Computed values

[r²SCAN+rVV10] tin oxide SnO2 (Pbcn, No. 60): mass density = 7.03 g/cm3, ΔE vs. competing phases = 13 meV per atom, cohesive energy (E_coh) = 4.99 eV/atom [measured: SnO2 (cassiterite, P42/mnm): density = 6.99 g/cm³ (gem-quality mineral); SnO2 (tetragonal, P42/mnm): cohesive energy = 4.77 eV per atom (atomization enthalpy at 298 K, thermochemical cycle)]